{"compound": "LaHg3Al", "space_group": "I4mm", "system": "(001) biaxial strain, ε = +1%", "method": "HSEsol", "density of states N(E) averaged over approximately E_F ± 0.2 eV [states/eV per atom]": 0.325}
{"compound": "Co4PtNi", "space_group": "P6/mmm", "system": "at a pressure of 6 GPa", "method": "LDA", "density of states N(E) averaged over approximately E_F ± 0.2 eV [states/eV per atom]": 1.178, "spin polarisation of the electronic states near the Fermi level [%]": -76.70, "max. atomic spin moment m_s [μB]": 1.692}
{"compound": "NiPTe", "space_group": "P3m1", "method": "MS2", "density of states N(E) averaged over approximately E_F ± 0.2 eV [states/eV per atom]": 0.355, "mean Fermi speed [10⁵ m/s]": 7.967}
{"compound": "HfTa2", "space_group": "P-62m", "method": "GAM", "density of states N(E) averaged over approximately E_F ± 0.2 eV [states/eV per atom]": 1.471}
{"compound": "HgCu3S3Te", "space_group": "R3m", "method": "PBEsol", "density of states N(E) averaged over approximately E_F ± 0.2 eV [states/eV per atom]": 0.722}
{"compound": "MgZrAuAg", "space_group": "F-43m", "method": "HSE06", "density of states N(E) averaged over approximately E_F ± 0.2 eV [states/eV per atom]": 0.362, "mean Fermi speed [10⁵ m/s]": 5.813, "G_H [GPa]": 40.50, "VRH Young's modulus [GPa]": 108.3, "elastic stiffness constant C11 [GPa]": 140.8, "elastic stiffness constant C12 [GPa]": 95.66}
{"compound": "WInAl2", "space_group": "I4/mmm", "method": "OFR2", "density of states N(E) averaged over approximately E_F ± 0.2 eV [states/eV per atom]": 0.752, "mean Fermi speed [10⁵ m/s]": 2.593}
{"compound": "Zr2TaNbGe2", "space_group": "Immm", "system": "(001) biaxial strain, ε = +3%", "method": "HISS", "density of states N(E) averaged over approximately E_F ± 0.2 eV [states/eV per atom]": 0.349, "E(ε) − E(0) [meV atom⁻¹]": 33.62, "average in-plane stress (tensile positive) [GPa]": 9.197}
{"compound": "AlCu", "space_group": "Cm", "method": "WC", "density of states N(E) averaged over approximately E_F ± 0.2 eV [states/eV per atom]": 0.218}
{"compound": "NiSn2", "space_group": "Fm-3m", "method": "WC", "density of states N(E) averaged over approximately E_F ± 0.2 eV [states/eV per atom]": 0.410, "mean Fermi speed [10⁵ m/s]": 8.364}
{"compound": "InY4Zn2Al", "space_group": "R-3m", "method": "HSE06", "density of states N(E) averaged over approximately E_F ± 0.2 eV [states/eV per atom]": 0.453}
{"compound": "NbIr3", "space_group": "Pm-3m", "system": "+3% uniaxial strain along [111]", "method": "HSE06", "density of states N(E) averaged over approximately E_F ± 0.2 eV [states/eV per atom]": 0.246, "mean Fermi speed [10⁵ m/s]": 8.017, "E(ε) − E(0) [meV atom⁻¹]": 25.95, "σ (uniaxial, tension positive) [GPa]": 18.45}
{"compound": "Y2NiN2", "space_group": "I4/mmm", "method": "HSE06", "density of states N(E) averaged over approximately E_F ± 0.2 eV [states/eV per atom]": 0.042}
{"compound": "MnPd5", "space_group": "Cmmm", "method": "optB88-vdW", "density of states N(E) averaged over approximately E_F ± 0.2 eV [states/eV per atom]": 1.113, "spin polarisation of the electronic states near the Fermi level [%]": 6.79, "max. atomic spin moment m_s [μB]": 4.038}
{"compound": "Ti3Ru4Ir", "space_group": "R-3m", "method": "PBEsol", "density of states N(E) averaged over approximately E_F ± 0.2 eV [states/eV per atom]": 0.789, "G_H [GPa]": 81.23, "VRH Young's modulus [GPa]": 220.1, "elastic stiffness constant C11 [GPa]": 377.6, "elastic stiffness constant C12 [GPa]": 231.8, "elastic stiffness constant C13 [GPa]": 163.7}
{"compound": "CrNi2Ag", "space_group": "P4/mmm", "system": "at a pressure of 10 GPa", "method": "r2SCAN", "density of states N(E) averaged over approximately E_F ± 0.2 eV [states/eV per atom]": 0.799, "mean Fermi speed [10⁵ m/s]": 3.542}
{"compound": "CaZrSb", "space_group": "P4/nmm", "method": "r2SCAN", "density of states N(E) averaged over approximately E_F ± 0.2 eV [states/eV per atom]": 0.306, "intraband plasma frequency ω_p (isotropic average) [eV]": 2.647, "intraband plasma frequency ω_p (E ∥ ab) [eV]": 3.221, "intraband plasma frequency ω_p (E ∥ c) [eV]": 0.531, "mean ρ_0 × λ over crystal directions [10⁻¹⁶ Ω m²]": 36.42, "ρλ perpendicular to the c-axis [10⁻¹⁶ Ω m²]": 24.61}
{"compound": "D022 VNi3", "space_group": "I4/mmm", "method": "r2SCAN", "density of states N(E) averaged over approximately E_F ± 0.2 eV [states/eV per atom]": 0.617, "mean Fermi speed [10⁵ m/s]": 2.906}
{"compound": "PtCoO2", "space_group": "R-3m", "system": "-1.2% biaxial strain in the (0001) plane", "method": "v2-sregTM", "remark": "doubtful: the average over energy may be far from the value at the Fermi level itself, and can even change the other way", "density of states N(E) averaged over approximately E_F ± 0.2 eV [states/eV per atom]": 0.152}
{"compound": "VMoIrRh", "space_group": "Pmmm", "method": "r2SCAN", "density of states N(E) averaged over approximately E_F ± 0.2 eV [states/eV per atom]": 0.811, "mean Fermi speed [10⁵ m/s]": 5.220, "intraband plasma frequency ω_p (isotropic average) [eV]": 7.233, "mean ρ_0 × λ over crystal directions [10⁻¹⁶ Ω m²]": 6.077}
{"compound": "BaZnSnSi2", "space_group": "I-4m2", "method": "r²SCAN+SOC", "density of states N(E) averaged over approximately E_F ± 0.2 eV [states/eV per atom]": 0.356}
{"compound": "B5N4As", "space_group": "Imm2", "method": "PBEsol", "density of states N(E) averaged over approximately E_F ± 0.2 eV [states/eV per atom]": 0.048}
{"compound": "ZnPd2Cu", "space_group": "Fm-3m", "system": "(110) biaxial strain, ε = +1.6%", "method": "r2SCAN", "density of states N(E) averaged over approximately E_F ± 0.2 eV [states/eV per atom]": 0.169, "mean Fermi speed [10⁵ m/s]": 9.874, "E(ε) − E(0) [meV atom⁻¹]": 5.970, "average in-plane stress (tensile positive) [GPa]": 4.216}
{"compound": "Ta4N3", "space_group": "I4/mmm", "system": "+1.6% [001] uniaxial strain", "method": "HSE06", "density of states N(E) averaged over approximately E_F ± 0.2 eV [states/eV per atom]": 0.229, "E(ε) − E(0) [meV atom⁻¹]": 5.396, "σ (uniaxial, tension positive) [GPa]": 8.985}
{"compound": "HfTaNb2C4", "space_group": "Cmmm", "method": "r²SCAN+SOC", "density of states N(E) averaged over approximately E_F ± 0.2 eV [states/eV per atom]": 0.323}
{"compound": "CrB-type nickel monoboride", "system": "under +2.25% shear between [100] and [010]", "method": "PBEsol", "density of states N(E) averaged over approximately E_F ± 0.2 eV [states/eV per atom]": 0.286, "mean Fermi speed [10⁵ m/s]": 4.541, "E(ε) − E(0) [meV atom⁻¹]": 1.721, "τ [GPa]": 3.135}
{"compound": "TiMo3", "space_group": "Immm", "method": "PBEsol", "density of states N(E) averaged over approximately E_F ± 0.2 eV [states/eV per atom]": 0.644, "mean Fermi speed [10⁵ m/s]": 5.156, "intraband plasma frequency ω_p (isotropic average) [eV]": 6.423, "mean ρ_0 × λ over crystal directions [10⁻¹⁶ Ω m²]": 7.986}
{"compound": "TaW2VP4", "space_group": "P-6m2", "method": "PBEsol+SOC", "density of states N(E) averaged over approximately E_F ± 0.2 eV [states/eV per atom]": 0.471}
{"compound": "L21 ZrPd2Al", "system": "(001) biaxial strain, ε = +3%", "method": "WC", "density of states N(E) averaged over approximately E_F ± 0.2 eV [states/eV per atom]": 0.701, "mean Fermi speed [10⁵ m/s]": 3.644, "E(ε) − E(0) [meV atom⁻¹]": 9.621, "average in-plane stress (tensile positive) [GPa]": 3.365}
{"compound": "TiMo2Se6", "space_group": "P3m1", "system": "(0001) biaxial strain, ε = -1.5%", "method": "HSE06+D3(BJ)", "density of states N(E) averaged over approximately E_F ± 0.2 eV [states/eV per atom]": 0.083, "E(ε) − E(0) [meV atom⁻¹]": 6.533, "average in-plane stress (tensile positive) [GPa]": -3.726}
{"compound": "NbCuAl", "space_group": "P4/nmm", "method": "AM05", "density of states N(E) averaged over approximately E_F ± 0.2 eV [states/eV per atom]": 0.561}
{"compound": "Ag3In2Ge", "space_group": "P6/mmm", "method": "PBEsol", "density of states N(E) averaged over approximately E_F ± 0.2 eV [states/eV per atom]": 0.438}